First-principles data

crystal & symmetry & system & functional & remark & work function Φ [eV] \\
\hline
ZnPtSrBa (11$\bar{2}$0) surface & R3m, rhombohedral & 6.7 Å thick layer & GGA-PBEsol & - & 2.78 \\
AgLa$_{2}$Sr (110) surface & P4mm, tetragonal & 10.6 Å thick layer & v2-sregTM & - & 2.82 \\
Ir$_{2}$Cr (001) surface & Cmcm, orthorhombic & 10.6 Å thick layer & r²SCAN & - & 5.22 \\
PdMnNb$_{2}$ (110) surface & P4/mmm, tetragonal & 6.1 Å thick layer & GGA-PBEsol & - & 4.43 \\
FeIr2Rh & Pmm2 & (110) surface, 4.3 Å film & optB88-vdW & not the ground state & 5.10 \\
Al$_{5}$CoIr$_{4}$ (110) surface & P4/mmm, tetragonal & 8.4 Å thick layer & HSE & doubtful & 5.05 \\
RhPt8Al2 & C2/m & (001) surface, 11.8 Å film & HSE & - & 4.83 \\
InAg$_{3}$Mg$_{2}$ (10$\bar{1}$0) surface & P$\bar{3}$m1, trigonal & 8.1 Å thick layer & vdW-DF-cx & - & 3.57 \\
Ga$_{4}$La$_{9}$ (101) surface & I4/m, tetragonal & 4.7 Å thick layer & HSE & - & 2.67 \\
FeSc$_{4}$Te (001) surface & C2/c, monoclinic & 5.1 Å thick layer & r2SCAN+rVV10 & - & 3.26 \\
PtWNb$_{6}$ (100) surface & I4/mmm, tetragonal & 6.9 Å thick layer & HSE & - & 4.44 \\
GaCuAu$_{4}$ (010) surface & Cmmm, orthorhombic & 5.4 Å thick layer & GGA-PBEsol & - & 4.83 \\
CuSrGe (110) surface & I4$_{1}$md, tetragonal & 6.1 Å thick layer & vdW-DF3-opt1 & - & 3.57 \\
Pt3Ag2 & R-3m & (10-11) surface, 7.2 Å film & HSE & - & 5.06 \\
IrTa & - & (101) thin film, film thickness ~11 Å, {210}-oriented with respect to the parent cubic axes, Co in place of the outermost Ir & mBEEF & - & 4.52 \\
Nb$_{11}$Ta & - & (001) thin film, slab thickness of about 15 Å & rev-vdW-DF2 & - & 3.97 \\
La$_{5}$As$_{4}$Bi (110) surface & I4/mmm, tetragonal & 6.2 Å thick layer & rev-vdW-DF2 & doubtful & 3.71 \\
ordered Hf$_{0.8}$Ti$_{0.2}$N (001) surface & I4/m, tetragonal & 8.9 Å thick layer & HSE & - & 1.85 \\
Ir$_{4}$Mg & - & (110) thin film, film thickness ~13 Å, {210}-oriented with respect to the parent cubic axes, Cu in place of the outermost Ir & HSE & - & 4.97 \\
Zr$_{2}$Sb (100) surface & I4/mmm, tetragonal & 10.2 Å thick layer & HSE & - & 3.55 \\
YS & - & (001) thin film, around 11 angstroms thick, outermost yttrium swapped out for gadolinium & GGA-PBEsol & - & 2.32 \\
BiMg$_{2}$N (11$\bar{2}$0) surface & R$\bar{3}$m, rhombohedral & 8.2 Å thick layer & HSE & - & 4.44 \\
LaMg$_{5}$Sr$_{4}$ (110) surface & P4/mmm, tetragonal & 11.5 Å thick layer & HSE12s & - & 2.81 \\
Al$_{4}$CuAg$_{2}$Ir (11$\bar{2}$0) surface & P3m1, trigonal & 8.4 Å thick layer & r2SCAN+SOC & doubtful: the cells may differ in a second way, such as a distortion that only some of them made, so their differences needn't come from the stated change & 4.51 \\
Al$_{3}$Cu$_{3}$Pt$_{4}$ (11$\bar{2}$0) surface & P3m1, trigonal & 4.2 Å thick layer & r2SCAN+SOC & - & 4.85 \\
FeNb$_{8}$ (010) surface & Fmmm, orthorhombic & 9.7 Å thick layer & GGA-PBEsol & - & 4.03 \\
BaPtIn3 & P4/nmm & (100) surface, 4.8 Å film & HSE & - & 3.10 \\
NiTa$_{4}$P (101) surface & P4/mcc, tetragonal & 3.8 Å thick layer & GGA-PBEsol & - & 4.14 \\
NiPdCo$_{4}$ (11$\bar{2}$0) surface & P3m1, trigonal & 5.1 Å thick layer & r²SCAN & - & 4.58 \\
Ag$_{2}$FeLa$_{5}$ (100) surface & Pbam, orthorhombic & 9.1 Å thick layer & r²SCAN & - & 2.76 \\
NiHfAs2 & - & (001) film, about 13 Å thick (on the ordered crystal's own axes), with Bi for the outermost As & HSE & - & 4.15 \\
ZrCoSi & Pnma & (001) surface, 10.6 Å film & HSE & - & 3.31 \\